| Compound | Symmetry | Case | Theory | Remark | Result |
|---|---|---|---|---|---|
| AgC₄N₃ | Ima2, no. 46 | Rh-for-Ag substitution (RhAg), 16.7% Rh-doped | DFT-PBEsol | - | M_tot per cell 2 μ_B; largest atomic spin magnetic moment 1.478 μ_B |
| TeBr₄ | C2/c, no. 15 | neutral Br-site vacancy (VBr) (1-fold site), supercell of 30 atoms | r2SCAN+D3(BJ) | - | M_tot per cell 1 μ_B; largest atomic spin magnetic moment 0.360 μ_B |
| Ca₂SnO₄ | Pbam, no. 55 | Be-for-Sn substitution (BeSn), 1/4 substitution | DFT-PBEsol | - | M_tot per cell 2 μ_B; largest atomic spin magnetic moment 0.449 μ_B |
| L12 Pd3Sn | Pm-3m | Re substituting for Pd, 1 in 24 | mBJ | doubtful: the moment doesn't fit the electron count, so bands are partly filled on this k-mesh | M_tot per cell 2.637 μ_B; largest atomic spin magnetic moment 1.879 μ_B |
| Y₂H₂ClI₃ | P3m1, no. 156 | neutral H-site vacancy (VH) (site 1 of 2), supercell of 32 atoms | rVV10 | - | M_tot per cell 1 μ_B; largest atomic spin magnetic moment 0.087 μ_B |
| defect chalcopyrite HgAl₂S₄ | - | Ge-for-Al substitution (GeAl) (site 2 of 2), 1/16 substitution | DFT-PBEsol | doubtful: the moment doesn't fit the electron count, so bands are partly filled on this k-mesh | M_tot per cell 0.881 μ_B; largest atomic spin magnetic moment 0.164 μ_B |
| K₂CaSnO₄ | P2/m, no. 10 | neutral K-site vacancy (VK) (site 1 of 2), supercell of 32 atoms | DFT-r2SCAN | - | M_tot per cell 0.999 μ_B; largest atomic spin magnetic moment 0.117 μ_B |
| Ba2SrCaTe4 | P2/m | As substituting for Te (next to 3 Ba, 2 Ca and 1 Sr), 4.17% As | DFT-r2SCAN | - | M_tot per cell 1 μ_B; largest atomic spin magnetic moment 0.598 μ_B |
| W₃MoS₇Se | Pm, no. 6 | neutral W self-interstitial (Wᵢ), supercell of 24 atoms | DFT-HSE06 | doubtful | M_tot per cell 0.000 μ_B; largest atomic spin magnetic moment 0.000 μ_B |
| Rb2LiAsO4 | Cmc21 | F substituting for O (site 3 of 3), 1 in 24 | DFT-PBEsol | doubtful: the cell isn't fully relaxed | M_tot per cell 1 μ_B; largest atomic spin magnetic moment 0.192 μ_B |
| Ba3SSe2 | P-3m1 | neutral Se vacancy, 24-atom cell | PBEsol+D3(BJ) | - | M_tot per cell 0.000 μ_B; largest atomic spin magnetic moment 0.000 μ_B |
| Sr₂RuZnO₆ | C2/m, no. 12 | K-for-Sr substitution (KSr), 1/8 substitution | DFT-HSE06 | - | M_tot per cell 7 μ_B; largest atomic spin magnetic moment 1.155 μ_B |
| In3GaSe4 | R3m | neutral Ga vacancy, 32-atom cell | HISS | doubtful | M_tot per cell 0.500 μ_B; largest atomic spin magnetic moment 0.065 μ_B |
| Ag2ZnI4 | Pmn21 | Fe substituting for Zn, 1 in 4 | MS-PBEl | - | M_tot per cell 4.001 μ_B; largest atomic spin magnetic moment 3.445 μ_B |
| Ni₃AuC | Pm3̄m, no. 221 | B-for-C substitution (BC), 1/7 substitution | HSE12 | - | M_tot per cell 18.17 μ_B; largest atomic spin magnetic moment 0.893 μ_B |
| Na3CrCl6 | P-31c | S substituting for Cl, 1 in 24 | DFT-PBEsol | - | M_tot per cell 11 μ_B; largest atomic spin magnetic moment 2.745 μ_B |
| Cu2MnZrS4 | Fmm2 | Zn substituting for Cu, 1 in 8 | DFT-r2SCAN | doubtful | M_tot per cell 0.000 μ_B; largest atomic spin magnetic moment 4.145 μ_B |
| Sr₃Sn₂O₇ | Cmcm, no. 63 | P-for-O substitution (PO) (site 2 of 4), 1/14 substitution | DFT-r2SCAN | - | M_tot per cell 1 μ_B; largest atomic spin magnetic moment 0.346 μ_B |
| delafossite CuAlO₂ | R3̄m, no. 166 | Ag-for-Al substitution (AgAl), 1/16 substitution | BEEF-vdW | - | M_tot per cell 1.998 μ_B; largest atomic spin magnetic moment 0.602 μ_B |
| ZnSO₄ | Pnma, no. 62 | As-for-O substitution (AsO) (site 2 of 3), 6.25% As-doped | PBEsol+SOC | - | M_tot per cell 0.998 μ_B; largest atomic spin magnetic moment 0.384 μ_B; maximum magnitude of the site-projected orbital moment 0.004 μ_B |
| ordered InSe₀.₅S₀.₅ | P3m1, no. 156 | As-for-Se substitution (AsSe) (site 2 of 3), 1/9 substitution | rVV10 | doubtful | M_tot per cell 0.242 μ_B; largest atomic spin magnetic moment 0.061 μ_B |
| RbLiTe | P4/nmm | neutral H interstitial, 48-atom cell | PBEsol+SOC | - | M_tot per cell 0.973 μ_B; maximum magnitude of the site-projected orbital moment 0.005 μ_B |
| ordered GaP₀.₈₇₅As₀.₁₂₅ | P1, no. 1 | neutral Ga-site vacancy (VGa) (site 5 of 8), supercell of 32 atoms | RS-DDH | doubtful | M_tot per cell 0.500 μ_B; largest atomic spin magnetic moment 0.275 μ_B |
| SiS2 | P21/c | I substituting for S (site 2 of 2), 1 in 24 | r2SCAN+D3(BJ) | - | M_tot per cell 1 μ_B; largest atomic spin magnetic moment 0.261 μ_B |
| La₄MnOS₆ | P6₃mc, no. 186 | F-for-O substitution (FO), 1/4 substitution | r2SCAN+rVV10 | not the ground state | M_tot per cell 19 μ_B; largest atomic spin magnetic moment 4.327 μ_B |
| Ge₄HfSnO₈ | P2/m, no. 10 | neutral Ge-site vacancy (VGe) (site 2 of 2), supercell of 42 atoms | DFT-r2SCAN | - | M_tot per cell 2 μ_B |
| Mg₂Sc₃MnS₈ | R3̄m, no. 166 | neutral Mg antisite on the Sc site (MgSc), supercell of 28 atoms | HSE12s | - | M_tot per cell 7 μ_B; largest atomic spin magnetic moment 4.117 μ_B |
| VGaO3 | P63/mmc | Ti substituting for Ga, 1 in 8 | r2SCAN+rVV10 | - | M_tot per cell 17 μ_B; largest atomic spin magnetic moment 1.824 μ_B |
| MnAsSe₄ | - | Ti-for-Mn substitution (TiMn) in a sheet, 16.7% Ti-doped | HISS | - | M_tot per cell 12.93 μ_B; largest atomic spin magnetic moment 3.552 μ_B |
| NaMgIrH6 | F-43m | neutral H vacancy, 36-atom cell | DFT-PBEsol | - | M_tot per cell 1 μ_B; largest atomic spin magnetic moment 0.320 μ_B |
| β-ZnMoO₄ | - | As-for-O substitution (AsO) (2-fold site), 1/16 substitution | DFT-PBEsol | - | M_tot per cell 1 μ_B |
| CdGeP₂ chalcopyrite | - | vanadium-for-Cd substitution, 10% V-doped | DFT (LDA) | - | M_tot per cell 3 μ_B; largest atomic spin magnetic moment 2.695 μ_B |